Computed values

Compound; Symmetry; Method; Remark; ΔE_mix vs. P4/mbm RbSrCl3 and P4/mbm KSrCl3 [meV per atom]
Sr2RbKCl6; Cmmm; r2SCAN; doubtful: the cell and its end members may not have kept one structure; 0.576